orthorhombic Cd3SeTe2 (space group Imm2), +1.5% (010) biaxial strain by r2SCAN meta-GGA → harmonic mean of the directional hole effective masses 0.221 m₀, E(ε) − E(0) 2.876 meV/atom, average of the two in-plane principal stresses (tension taken as positive) 1.039 GPa
monoclinic Cd4SbB3O10 (space group Cm), -2% (010) biaxial strain by DFT (PBE) (remark: doubtful) → harmonic mean of the directional hole effective masses 2.508 m₀
tetragonal LaBiAl2O6 (space group P4/mmm) by r2SCAN meta-GGA → harmonic mean of the directional hole effective masses 1.156 m₀
tetragonal Sr2ZrTiO6 (space group P4/mmm) by PW91 (remark: doubtful) → harmonic mean of the directional hole effective masses 1.394 m₀
rhombohedral YInN2 (space group R-3m) by DFT (PBE) → harmonic mean of the directional hole effective masses 0.630 m₀, G_VRH 76.00 GPa, Hill-averaged Young's modulus 195.4 GPa, stiffness matrix element C11 298.2 GPa, stiffness matrix element C12 95.18 GPa
cubic Na3ZnYSe4 (space group P-43m) by DFT (PBE) (remark: doubtful) → harmonic mean of the directional hole effective masses 1.420 m₀
PbO, two-dimensional structure, uniaxial strain εyy = +2.4%, y in-plane and ⊥ shortest lattice vector by WC → harmonic mean of the directional hole effective masses 1.528 m₀, E(ε) − E(0) 0.746 meV/atom, 2D uniaxial stress σ (positive in tension) 0.360 N/m
Y2HfGeO7 (space group Cm) by r2SCAN meta-GGA (remark: doubtful) → harmonic mean of the directional hole effective masses 3.910 m₀
tetragonal ScPO4 (space group I-4), ε_biax = +2.4% in the (001) plane, all other strains zero by r2SCAN meta-GGA (remark: doubtful) → harmonic mean of the directional hole effective masses 2.101 m₀
orthorhombic In2AlN3 (space group Cmc2_1), ε_biax = -2.4% in the (100) plane, all other strains zero by DFT (PBE) → harmonic mean of the directional hole effective masses 0.401 m₀, E(ε) − E(0) 17.59 meV/atom, average of the two in-plane principal stresses (tension taken as positive) -8.784 GPa
Y4O4SeTe (space group C2/m) by LAK → harmonic mean of the directional hole effective masses 0.452 m₀
trigonal Ga2InN3 (space group P-3m1) by DFT (PBE) (remark: doubtful: the gap is so narrow that the bands may be inverted) → harmonic mean of the directional hole effective masses 0.632 m₀
monoclinic B6N5P (space group Cm), +1% (010) biaxial strain by GFN1-xTB (tight binding) (remark: doubtful) → harmonic mean of the directional hole effective masses 0.586 m₀
tetragonal TiO2 (space group P4_2/mnm), keeping the SnO2 lattice by r2SCAN meta-GGA → harmonic mean of the directional hole effective masses 2.319 m₀; vs expt.: unstrained TiO2 (anatase, I41/amd): hole mass = 0.8 m_e (298 K)
monoclinic LiYO2, uniaxial ε_[010] = -3.6%, ε⊥ = 0 by DFT (PBEsol) (remark: doubtful) → harmonic mean of the directional hole effective masses 1.442 m₀
Sc3Ga2Al3N8 (space group Cm) by r2SCAN meta-GGA → harmonic mean of the directional hole effective masses 0.483 m₀
Al3As2Sb (space group I-4m2) by r2SCAN meta-GGA → harmonic mean of the directional hole effective masses 0.245 m₀
GaLuO3 (space group R3) by r2SCAN meta-GGA (remark: doubtful) → harmonic mean of the directional hole effective masses 3.353 m₀
rhombohedral Li2MnV3O8 (space group R3m) by PW91 → harmonic mean of the directional hole effective masses 2.438 m₀, largest local spin magnetic moment μ_spin 4.263 μB
triclinic Rb4SnO4 (space group P-1), uniaxial ε_[100] = +3%, ε⊥ = 0 by WC (remark: doubtful) → harmonic mean of the directional hole effective masses 2.916 m₀
Sc3AlN4 (space group R-3m), -1.5% uniaxial strain along [11-20] by LAK → harmonic mean of the directional hole effective masses 0.432 m₀
CuAu-ordered In0.5Ga0.5P by DFT (PBEsol) → harmonic mean of the directional hole effective masses 0.160 m₀
rhombohedral YSc5In2N8 (space group R3m) by DFT (PBE) → harmonic mean of the directional hole effective masses 0.442 m₀
GaSc3N4 (space group Pm) by r2SCAN meta-GGA → harmonic mean of the directional hole effective masses 0.417 m₀
cubic LiBaTiNbO6 (space group F-43m) by DFT (PBEsol) (remark: doubtful) → harmonic mean of the directional hole effective masses 1.429 m₀
baddeleyite-type NbNO, +3% (001) biaxial strain by DFT (PBEsol) (remark: doubtful) → harmonic mean of the directional hole effective masses 1.142 m₀, E(ε) − E(0) 26.79 meV/atom
monoclinic MoSSe (space group Cm), ε_biax = -3.6% in the (100) plane, all other strains zero by PBE+D3(BJ) → harmonic mean of the directional hole effective masses 1.055 m₀, E(ε) − E(0) 41.97 meV/atom, average of the two in-plane principal stresses (tension taken as positive) -10.64 GPa
tetragonal MgPbO2 (space group P4/nmm) by rev-vdW-DF2 → harmonic mean of the directional hole effective masses 1.074 m₀
MoWSe4 (space group P-3m1), -1.2% uniaxial strain along [11-20] by PBE+D3(BJ) → harmonic mean of the directional hole effective masses 0.968 m₀, E(ε) − E(0) 1.752 meV/atom, uniaxial stress (+ tensile, − compressive) -2.321 GPa
cubic RbAgSe (space group F-43m) by DFT (PBE) → harmonic mean of the directional hole effective masses 0.276 m₀
orthorhombic ordered Hf0.25Zr0.75O2 (space group C222) by r2SCAN meta-GGA (remark: doubtful) → harmonic mean of the directional hole effective masses 1.153 m₀
hexagonal ordered In0.5Al0.5N (space group P-6m2), under 4 GPa by DFT (PBE) → harmonic mean of the directional hole effective masses 0.604 m₀